We ran DD-r2SCAN on a substitutional cadmium impurity at the aluminum site in AlN (net spin 1 μB at charge 0 and 0 μB at charge -1) (remark: such values missed their lab check) and found that its vertical photoluminescence energy for electron capture at charge 0 is 4.48 eV, its vertical photoionisation energy for electron release from charge state -1 is 5.78 eV, its vertical transition energy for radiative hole capture, initial charge state -1 is 0.86 eV and its optical ionization energy (vertical) for hole detrapping from charge 0 is 2.17 eV.
We ran DFT (LDA) on polar o-Hf₀.₅Zr₀.₅O₂ with 12.5% of the cations replaced by Ga and 3.12% of the O sites left vacant as compensation ((001) film at -2% biaxial strain, one quasi-random Hf14Zr14Ga4O62 cell) (remark: not checked against measurements) and found that its computed E_gap (counting any defect levels) is 3.72 eV.
When free-standing monolayer SnO is calculated with r2SCAN+rVV10+SOC (remark: such values missed their lab check), the E_VBM − E_vac is -5.86 eV.
When the gas-phase ion-pair dissociation e⁻ + SiCl(NH₂)₂ → Si(NH₂)₂⁺ + Cl⁻ + e⁻ is calculated with ωB97M-V//ωB97X-D3(BJ) (remark: not checked against measurements), the E_th (thermochemical, 0 K) is 7.33 eV.
When the reaction 2 Bi (top layer) → Bi2(g) + a dimer vacancy (desorption of a group V dimer) at the two atoms of one dimer (bare Bi and bare Bi) on clean Ge(001)-2×1, with its top layer of Bi (2.56 nm² cell) is calculated with HSE06-D3(BJ)//r2SCAN+rVV10 (remark: not checked against measurements; for the first to leave a perfect terrace), the reaction energy to the separated products is 5.23 eV.
We ran DFT-HSE06 on a substitutional lithium impurity at the indium site in InP and found that its nearest-neighbour Li–P distance, charge state -1 is 2.42 Å, its off-centre displacement of the Li atom at charge -1 is 0.07 Å, its nearest-neighbour Li–P distance, charge state -2 is 2.41 Å and its off-centre displacement of the Li atom at charge -2 is 0.10 Å.
When interstitial oxygen in MgO (charge +1, spin 1/2, about C2h symmetry, nucleus: Mg with 6 O at 1.97 to 2.12 Å, 2.12 Å from the atom with the most spin, mean of 2 alike) is calculated with r2SCAN on HSE06 geometries (remark: the isotropic part lacks core polarization), the isotropic part of the ²⁵Mg hyperfine tensor is 0.73 MHz and the magnesium-25 anisotropic HFCC b defined by A∥ = a_iso + 2b is -0.42 MHz.
We ran HSE06 on r2SCAN geometries on an O atom (of a hydroxyl; neighbours Zn at 2.06 Å (which has 4 O), In at 2.11 Å (5 O), Zn at 2.26 Å (5 O); H at 0.978 Å; 0.98 Å from the defect) at interstitial H (charge +1; as a hydroxyl; nearest metals Zn at 2.2 Å, Ga at 2.4 Å, Zn at 2.6 Å, Zn at 2.7 Å and In at 2.7 Å) in amorphous phase of InGaZnO₄ (270 K/ps quench) (remark: such values missed their lab check; a learned potential made the glass; the sign means little, as η is near 1) and found that its ¹⁷O NMR quadrupolar coupling parameter C_Q is -5.48 MHz and its EFG asymmetry parameter η is 0.94.
When the germanium-fluorine pair (Ge(Zr)–Fᵢ) in m-ZrO₂ (in its lowest form at each charge) is calculated with DFT-r2SCAN (remark: not checked against measurements), the lowest eigenvalue of the elastic dipole tensor in charge state -1, with the Fermi level at the VBM (positive for lattice expansion) is -9.9 eV, the intermediate principal double-force moment of the defect (elastic dipole, positive = expansive), charge -1, Fermi level at the top of the valence band is -3.3 eV and the largest eigenvalue of the defect force-dipole tensor at charge -1, with the Fermi level at the valence band edge (positive when the defect expands the lattice) is 7.3 eV.
We ran scalar-relativistic LDA on an isolated pair of neutral P and Cu atoms (lowest electronic state found, head-on collision, by centre-of-mass energy) (remark: not checked against measurements) and found that its apsis of the collision at 1 eV is 1.540 Å, its apsis of the collision at 3 eV is 1.472 Å, its apsis of the collision at 10 eV is 1.322 Å, its apsis of the collision at 30 eV is 1.121 Å, its apsis of the collision at 100 eV is 0.879 Å and its apsis of the collision at 300 eV is 0.683 Å.
We ran rev-vdW-DF2 on r2SCAN+rVV10 geometries on one N2 molecule in non-crystalline SiO₂ (at one cell's lowest site, centred 3.1 Å from the nearest atom of the undisturbed glass, closest contact N to O 3.07 Å) (remark: not checked against measurements; a learned potential made the glass) and found that its gas insertion energy E_ins (w.r.t. the free gas, negative for binding) is -0.23 eV.
We ran r2SCAN + T-matrix and Boltzmann transport on a substitutional boron impurity at the aluminum site in cubic AlP (neutral, 1e20 defects/cm³) (remark: this method missed its lab check) and found that its mode-averaged phonon-defect scattering rate at ν = 1 THz is 0.050 ns⁻¹, its mode-averaged phonon-defect scattering rate at ν = 1.5 THz is 0.29 ns⁻¹, its mode-averaged phonon-defect scattering rate at ν = 2 THz is 1.1 ns⁻¹, its mode-averaged phonon-defect scattering rate at ν = 3 THz is 9.4 ns⁻¹, its mode-averaged phonon-defect scattering rate at ν = 4 THz is 45 ns⁻¹ and its mode-averaged phonon-defect scattering rate at ν = 6 THz is 110 ns⁻¹.